Calculated properties

Calculations on AlFeLa2O6 (P4/mmm) with PBEsol (remark: doubtful) yield a magnetization M of 0.25 μ_B/atom.
Calculations on FeNiCo2 (I4/mmm) with LDA yield a magnetization M of 1.58 μ_B/atom.
With LDA, we obtain for WReS4 (P-6m2) (at 1 GPa) a magnetization M of 0.00 μ_B/atom.
With PBEsol, we obtain for NiPd2Mn (Pmm2) (+3.6% [100]/[010] shear strain) a magnetization M of 1.16 μ_B/atom.
With LAK, we obtain for MnHgTe2 (R3m) (remark: not the ground state) a magnetization M of 1.25 μ_B/atom.
Calculations on V2NaO5 (Cmcm) with r²SCAN0 yield a magnetization M of 0.12 μ_B/atom.
Calculations on AlNiCo (F-43m) (lattice parameters set to CoCuAl values) with PBEsol yield a magnetization M of 0.54 μ_B/atom.
Calculations on YCrSnO5 (P-1) with r2SCAN yield a magnetization M of 0.00 μ_B/atom.